{"formula": "SnMnAgTlBr6", "sg": "R3, No. 146", "xc": "PBEsol", "direction-averaged hole mass mh (harmonic mean) [m_e]": 0.751, "largest local magnetic moment (spin contribution) [μB]": 4.330, "magnetocrystalline anisotropy energy E_MCA (positive favors an easy axis) [meV per atom]": -0.012, "magnetocrystalline anisotropy constant K (K > 0 for an easy axis) [MJ/m³]": -0.066, "orbital contribution to the magnetic moment of the most magnetic element [μB]": 0.013, "mixing energy relative to Tl2MnSnBr6 and Ag2MnSnBr6 in the R-3 structure [meV per atom]": 21.16}
{"formula": "MgAgAs-type PtTiGe", "case": "Ir dopant on a Ge site, 1 in 8", "xc": "r²SCAN", "remark": "doubtful", "net spin magnetization integrated over the cell [μB]": 1, "largest local magnetic moment (spin contribution) [μB]": 0.560}
{"formula": "NbTaMgBa3O9", "sg": "P3m1, No. 156", "case": "neutral vacant O site (next to 1 Mg and 1 Ta), 30-atom cell, from the pure elements", "xc": "r²SCAN", "energy of formation [eV]": 6.82}
{"formula": "YAgS2", "sg": "P2/m", "case": "(100) surface, 13.0 Å film", "xc": "HISS", "EA [eV]": 2.28}